First-principles data

monoclinic Al1 As2 In7 P6 (space group #5) by PBE => bulk modulus 59 GPa
orthorhombic Ag2 Al4 Pd1 Zn1 (space group #38) by PET-OMAD-S (machine-learned potential) => bulk modulus 99 GPa
monoclinic Pb1 Si1 Sn2 (space group #8) by PET-OMat-S (machine-learned potential) => bulk modulus 38 GPa
Al4PAs2Sb (space group R3m) by MACE-MPA-0 (machine-learned potential) => bulk modulus 76 GPa
tetragonal Al1 Co2 Fe3 Ni2 (space group #107) by EAM (force field) => bulk modulus 144 GPa
monoclinic In3 S1 Se2 (space group #8) by PET-OMat-S+D3(BJ) (machine-learned potential) => bulk modulus 28 GPa
HgZn4S5 (space group R3m) by PET-MAD-S 1.6 (machine-learned potential) => bulk modulus 70 GPa
tetragonal In1 N4 Sc2 Y1 (space group #139) by PET-OMAD-S (machine-learned potential) => bulk modulus 183 GPa